Crystal & Space group & Case & Method & Remark & Result \\
\hline
underdense amorphous InGaZnO$_{4}$ of density 5.53 g/cm³ & - & O atom (bonded to 1 In, 1 Ga and 2 Zn; 2.91 Å from the defect) at an O vacancy holding one H (charge +1; as H on metal; the missing O was bonded to 1 Ga and 2 Zn; nearest metals Ga at 1.7 Å, Zn at 1.8 Å, Zn at 2.4 Å, Zn at 3.3 Å and Zn at 3.4 Å) & DFT-r2SCAN & such values missed their lab check; a learned potential made the glass & ¹⁷O quadrupole coupling constant (C_Q) 2.78 MHz; η$_{Q}$ 0.39 \\
a shorted capacitor of wurtzite Al0.67Sc0.33N (0001) between Re(0001) electrodes & - & 8 cation planes thick, ordered alloy with zigzag chains of the rarer cation, hcp Re strained to fit the film, abrupt single-domain model & r2SCAN+rVV10 & the same calculation in HSE06 missed its lab check & n-type Schottky barrier with polarisation pointing away from the interface 1.21 eV; electron injection barrier at the electrode to which the polarization points 1.31 eV; depth of the valence-band maximum below the electrode Fermi level (P away from the interface) 2.12 eV; hole SBH at the interface on the head side of the polarization vector 2.02 eV \\
one antimony atom on a suspended hexagonal BN single layer containing a double vacancy & - & - & rev-vdW-DF2 on r2SCAN+rVV10 geometries & not checked against measurements; leaving the opening costs more & trans-sheet penetration energy barrier measured from the as-landed position 1.49 eV \\
α-quartz silica & No. 154 & N–S defect pair ($\mathrm{N_{O}}$–$\mathrm{S_{O}}$), charge -1, atom: Si with 1 N at 1.61 Å, 2 O at 1.65 to 1.66 Å and 1 S at 2.14 Å, 1.6 Å from the defect & r2SCAN ΔSCF & such values missed their lab check; the frozen core may make Si's shifts 10 to 20% too large & Si 2p XPS chemical shift relative to the defect-free host -2.65 eV; initial-state term of ΔE$_{B}$(Si 2p) (defective minus perfect crystal) -2.06 eV; core-hole screening component of the silicon 2p XPS chemical shift vs. the defect-free crystal -0.59 eV \\
clean α-Al$_{2}$O$_{3}$(0001) & - & C atom (in C3H9Si; bonded to 3 H and Si; one of 3 alike) of the adsorbed product of the step SiMe3(NMe2) → SiMe3* + NMe2*, θ = 0.73 nm⁻² & PBEsol ΔSCF on r2SCAN+rVV10 geometries & its lab check passed, but had no case like this; the product may have lower forms & C 1s BE (vs. E$_{vac}$ of the adsorbate-free surface, one-point calibration to experiment) 288.24 eV \\
Ga$_{2}$O$_{3}$ with an amorphous structure & - & Ga atom (bonded to 6 O; to 4 O without the defect; 3.55 Å from the defect) at an O vacancy holding one H (charge +1; as H on metal; the missing O was bonded to 3 Ga; nearest metals Ga at 1.7 Å, Ga at 1.8 Å, Ga at 2.4 Å, Ga at 3.0 Å and Ga at 3.1 Å) & HSE06 on r2SCAN geometries & such values missed their lab check; a learned potential made the glass; includes a lasting rearrangement of the glass & gallium-71 quadrupolar coupling C_Q -13.8 MHz \\
the gas-phase reaction Ge(NCO)4 → Ge(NCO)3 + NCO & - & - & r2SCAN-D4//PBE0-D3(BJ) & not checked against measurements & bond-breaking enthalpy at 298 K 374.6 kJ mol⁻¹ \\
the gas-phase silylation MoI4 + SiH4 → Mo(SiH3)I3 + HI & - & - & PBE0-D3(BJ)//ωB97X-D3(BJ) & not checked against measurements & 298 K activation enthalpy for the triplet channel measured from the separated-reactant asymptote 113.2 kJ mol⁻¹ \\
dissociative (e,2e) reaction of gas-phase ZrF$_{2}$(OH)$_{2}$ leading to neutral ZrF(OH)$_{2}$ and the F⁺ ion & - & - & PBE0-D3(BJ)//ωB97X-D3(BJ) & not checked against measurements & thermodynamic threshold (T = 0 K) 23.99 eV \\
cubic TaC (tantalum carbide) & No. 225 & hydrogen trapped by the tantalum vacancy, H in 1-fold C coordination & DFT-r2SCAN & rough, from a coarse k-mesh & trace of the relaxation volume tensor -1.1 Å^3 \\
the gas-phase dissociative electron attachment e⁻ + CF3CH=CHF → CF3CCHF + H⁻ & - & parent molecule: (E)-1,3,3,3-tetrafluoropropene & ωB97M-V//ωB97X-D3(BJ) & not checked against measurements & thermodynamic threshold (T = 0 K) 4.25 eV \\
reaction Ti(N(CH3)2)* → Ti* + N(CH3)2* on Si/Ti-terminated C54-TiSi2(131) (axes a < b < c) & - & - & r2SCAN+rVV10//rev-vdW-DF2 & this method puts whole depositions too far uphill & reaction energy E$_{rxn}$, non-interacting separate adsorbates 0.72 eV \\